Simulation summary

DFT-r2SCAN predicts that Ca2 In1 Zn1 (space group P4/mmm) has an average Bader volume per Ca atom of 15.6 Å³, an average Bader volume per Zn atom of 33.5 Å³ and an average Bader volume per In atom of 41.6 Å³.

r2SCAN+rVV10 gives Pt1 Sb2 Sr1 (space group P21/m) an average Bader volume per Sr atom of 20.3 Å³, an average Bader volume per Pt atom of 26.2 Å³ and an average Bader volume per Sb atom of 29.8 Å³.

DFT-r2SCAN predicts that Nb2 O6 Ra1 (space group P21/c) has an average Bader volume per Ra atom of 26.3 Å³, an average Bader volume per Nb atom of 9.3 Å³ and an average Bader volume per O atom of 14.1 Å³.

DFT-r2SCAN gives Cu1 Fe1 Pt2 (space group Pmmm) an average Bader volume per Fe atom of 9.7 Å³, an average Bader volume per Pt atom of 17.4 Å³ and an average Bader volume per Cu atom of 10.2 Å³.

r2SCAN+rVV10 gives Ca2 Ir1 Ni1 (space group R3m) an average Bader volume per Ca atom of 25.5 Å³, an average Bader volume per Ni atom of 20.4 Å³ and an average Bader volume per Ir atom of 34.6 Å³.

DFT-r2SCAN predicts that Pd3 Pt3 Rh2 (space group Immm) has an average Bader volume per Rh atom of 13.9 Å³, an average Bader volume per Pd atom of 14.0 Å³ and an average Bader volume per Pt atom of 16.4 Å³.

DFT-r2SCAN predicts that Sr2CmRuO6 (space group P21/c) has an average Bader volume per Sr atom of 16.6 Å³, a ⟨V_Bader⟩(Cm) of 16.2 Å³, an average Bader volume per Ru atom of 9.9 Å³ and an average Bader volume per O atom of 13.6 Å³.

DFT-r2SCAN predicts that Ba1 H6 Si1 (space group R-3m) has an average Bader volume per Ba atom of 25.4 Å³, an average Bader volume per Si atom of 4.6 Å³ and an average Bader volume per H atom of 9.9 Å³.

DFT-r2SCAN predicts that Ni2 Zn1 (space group P2/m) has an average Bader volume per Ni atom of 11.4 Å³ and an average Bader volume per Zn atom of 10.8 Å³.

DFT-r2SCAN predicts that UAm2N4 (space group Pbam) has an average Bader volume per U atom of 15.2 Å³, an average Bader volume per Am atom of 18.0 Å³ and an average Bader volume per N atom of 13.2 Å³.

DFT-r2SCAN predicts that CuNi5Se8 (space group F-43m) has an average Bader volume per Cu atom of 14.5 Å³, an average Bader volume per Ni atom of 11.3 Å³ and an average Bader volume per Se atom of 22.6 Å³.

r2SCAN+U predicts that Rb3Np2O5F2 (space group Cmmm) has an average Bader volume per Rb atom of 24.9 Å³, an average Bader volume per Np atom of 15.8 Å³, an average Bader volume per O atom of 15.2 Å³ and an average Bader volume per F atom of 17.6 Å³.

DFT-r2SCAN gives Cu1 F6 H1 K1 (space group P1) an average Bader volume per K atom of 19.9 Å³, an average Bader volume per Cu atom of 6.4 Å³, an average Bader volume per H atom of 0.8 Å³ and an average Bader volume per F atom of 14.6 Å³.

DFT-r2SCAN predicts that NdRu4B4 (space group I41/acd) has an average Bader volume per Nd atom of 16.1 Å³, an average Bader volume per Ru atom of 14.6 Å³ and an average Bader volume per B atom of 8.0 Å³.

DFT-r2SCAN gives Li3 Pd1 Pu2 Se6 (space group C2/m) an average Bader volume per Li atom of 4.0 Å³, an average Bader volume per Pd atom of 17.1 Å³, an average Bader volume per Pu atom of 21.0 Å³ and an average Bader volume per Se atom of 32.9 Å³.

DFT-r2SCAN predicts that Rb2Sc4O7 (space group P-31m) has an average Bader volume per Rb atom of 22.2 Å³, an average Bader volume per Sc atom of 9.1 Å³ and an average Bader volume per O atom of 15.6 Å³.

DFT-r2SCAN predicts that Ag5 Bi2 F12 (space group C2/m) has an average Bader volume per Ag atom of 17.3 Å³, an average Bader volume per Bi atom of 15.7 Å³ and an average Bader volume per F atom of 12.9 Å³.

DFT-r2SCAN gives Ru1 Ta4 (space group I4/m) an average Bader volume per Ta atom of 16.4 Å³ and an average Bader volume per Ru atom of 19.4 Å³.

DFT-r2SCAN gives B1 Ba2 Ir2 Si2 (space group C2/m) an average Bader volume per Ba atom of 27.0 Å³, an average Bader volume per Ir atom of 27.0 Å³, an average Bader volume per Si atom of 20.3 Å³ and an average Bader volume per B atom of 11.2 Å³.

r2SCAN+rVV10 predicts that Sb2 Sn1 Y4 (space group I-42d) has an average Bader volume per Y atom of 18.1 Å³, an average Bader volume per Sn atom of 41.4 Å³ and an average Bader volume per Sb atom of 40.9 Å³.

r2SCAN+rVV10 gives In2 S1 Se2 (space group C2/m) an average Bader volume per In atom of 18.7 Å³, an average Bader volume per Se atom of 33.6 Å³ and an average Bader volume per S atom of 30.9 Å³.

DFT-r2SCAN predicts that B1 P1 Ru2 Sr1 (space group I4mm) has an average Bader volume per Sr atom of 18.7 Å³, an average Bader volume per Ru atom of 18.0 Å³, an average Bader volume per B atom of 12.2 Å³ and an average Bader volume per P atom of 19.9 Å³.

DFT-r2SCAN predicts that cubic perovskite CsHgF3 has an average Bader volume per Cs atom of 33.5 Å³, an average Bader volume per Hg atom of 17.5 Å³ and an average Bader volume per F atom of 15.1 Å³.

DFT-r2SCAN gives Sc4Mn2Ga3C3 (space group C2/c) an average Bader volume per Sc atom of 10.4 Å³, an average Bader volume per Mn atom of 11.5 Å³, an average Bader volume per Ga atom of 23.0 Å³ and an average Bader volume per C atom of 14.0 Å³.